[r2SCAN] Ca4Rh (space group Pm-3m): Ca 3d partial density of states at the Fermi level per eV per Ca atom = 0.56, Rh 4d partial density of states at the Fermi level per eV per Rh atom = 0.22
[r2SCAN] TlLuBeF6 (space group P21/m): avg. Bader vol. (Tl) = 26.9 Å³, avg. Bader vol. (Lu) = 11.1 Å³, avg. Bader vol. (Be) = 1.3 Å³, avg. Bader vol. (F) = 13.6 Å³
[r²SCAN shifted to the HSE06 gap] PrCdSbO (space group No. 129): ordinary-ray index of refraction at a wavelength of 589 nm = 4.18, RI at 589 nm (along c) = 3.81
[r2SCAN] PdPtAu14 (space group No. 38): resistivity–mean free path product along the worst axis = 13.2 ×10⁻¹⁶ Ω m²